First-principles data

α-cristobalite SiO2(101) with single silanols (one OH per surface Si) at 4.9 per nm², reaction O-Ni(C5H5)* + H2S → O-Ni(SH)* + CpH (co-reactant's ligand exchange; following O-H* + NiCp2 → O-Ni(C5H5)* + CpH; the grafted Ni is bonded to one O of the surface), surface cell area 1.63 nm²; transition-state theory on ωB97M-V//r2SCAN+rVV10 (remark: r2SCAN+rVV10 missed its lab check on barriers; a spin crossing wasn't calculated); log10 of the number of barrier crossings per second per free site from the gas at 1 Torr, 100 °C: -14.7; log10 of the number of barrier crossings per second per free site from the gas at 1 Torr, 200 °C: -11.4; log10 of the number of barrier crossings per second per free site from the gas at 1 Torr, 300 °C: -9.2; log10 of the number of barrier crossings per second per free site from the gas at 1 Torr, 400 °C: -7.6; log k (base 10, s⁻¹) referenced to the adsorbed state, T = 100 °C: -6.9; log k (base 10, s⁻¹) referenced to the adsorbed state, T = 200 °C: -2.8